Ni₅O₈ (#10), temperature: 300 / Boltzmann equation in r2SCAN+U / mean relative phonon linewidth at room temperature (r2SCAN+U): 0.7 % / κ_C/(κ_P + κ_C) at room temperature (r2SCAN+U phonon BTE): 1.81 %
Cu3WO6 (Pa-3), temperature: 300 / Boltzmann equation in r2SCAN+U / mean relative phonon linewidth at room temperature (r2SCAN+U): 6.0 % / κ_C/(κ_P + κ_C) at room temperature (r2SCAN+U phonon BTE): 32.77 %
pyrochlore Lu2V2O7 (Fd-3m), temperature: 300 / Boltzmann equation in r2SCAN+U / mean relative phonon linewidth at room temperature (r2SCAN+U): 15.0 %
CsRbNi₂Cr₃O₁₂ (#198), temperature: 300 / Boltzmann equation in r2SCAN+U / mean relative phonon linewidth at room temperature (r2SCAN+U): 5.0 % / relative coherence contribution to the lattice thermal conductivity at room temperature (r2SCAN+U): 53 %
MoF3 (P6322), temperature: 300 / Boltzmann equation in r2SCAN+U / mean relative phonon linewidth at room temperature (r2SCAN+U): 2.0 % / κ_C/(κ_P + κ_C) at room temperature (r2SCAN+U phonon BTE): 3.12 %
Ti₅V₂O₁₃ (#2), temperature: 300 / Boltzmann equation in r2SCAN+U / mean relative phonon linewidth at room temperature (r2SCAN+U): 3.0 % / κ_C/(κ_P + κ_C) at room temperature (r2SCAN+U phonon BTE): 21.94 %
NaMoO₂ (#194), temperature: 300 / Boltzmann equation in r2SCAN+U / mean relative phonon linewidth at room temperature (r2SCAN+U): 1.4 % / κ_C/(κ_P + κ_C) at room temperature (r2SCAN+U phonon BTE): 2.10 %
Cr₅O₁₂ (#60), temperature: 300 / Boltzmann equation in r2SCAN+U / mean relative phonon linewidth at room temperature (r2SCAN+U): 1.0 %
BiVWO6 (Pna21), temperature: 300 / Boltzmann equation in r2SCAN+U / mean relative phonon linewidth at room temperature (r2SCAN+U): 3.4 % / κ_C/(κ_P + κ_C) at room temperature (r2SCAN+U phonon BTE): 31.09 %
Cu₂CdWO₆ (#61), temperature: 300 / Boltzmann equation in r2SCAN+U / mean relative phonon linewidth at room temperature (r2SCAN+U): 2.4 % / relative coherence contribution to the lattice thermal conductivity at room temperature (r2SCAN+U): 16 %
La2Cu2O5 (Pnma), temperature: 300 / Boltzmann equation in r2SCAN+U / mean relative phonon linewidth at room temperature (r2SCAN+U): 2.9 %
CaAgNiReO₆ (#4), temperature: 300 / Boltzmann equation in r2SCAN+U / mean relative phonon linewidth at room temperature (r2SCAN+U): 2.6 % / relative coherence contribution to the lattice thermal conductivity at room temperature (r2SCAN+U): 13 %
NaMn2FeO6 (C2/m), temperature: 300 / Boltzmann equation in r2SCAN+U / mean relative phonon linewidth at room temperature (r2SCAN+U): 1.7 % / κ_C/(κ_P + κ_C) at room temperature (r2SCAN+U phonon BTE): 3.90 %
Tl₂Ni₂(SO₄)₃ (#198), temperature: 300 / Boltzmann equation in r2SCAN+U / mean relative phonon linewidth at room temperature (r2SCAN+U): 6.6 % / relative coherence contribution to the lattice thermal conductivity at room temperature (r2SCAN+U): 59 %